Computed values

## Al(CH$_3$)$_3$ on the Al/Ir-terminated (110) surface of IrAl at an initial Cl coverage of 7.8 atoms nm⁻², 1.02 nm² surface supercell
optB88-vdW//rev-vdW-DF2 results
remark: the same calculation in rev-vdW-DF2 missed its lab check on clean surfaces; the layer rearranges into a higher form than its reference, and a lower one may exist; it may split as it lands; a bond is so stretched that an adsorbate may be little more than its pieces; an adsorbed state may be short-lived; it binds differently on the clean surface
adsorption energy difference from the bare surface (positive if weaker): 0.78 eV

## Al(CH3)3 adsorbed on Mo(321) precovered with 10.8 F per nm², 1.11 nm² cell
r2SCAN+rVV10//rev-vdW-DF2 results
remark: the same calculation in rev-vdW-DF2 missed its lab check on clean surfaces; a pose with a barely broken bond is lower; an adsorbed state may be short-lived; it may split as it lands; it binds differently on the clean surface
adsorption energy difference from the bare surface (positive if weaker): 2.04 eV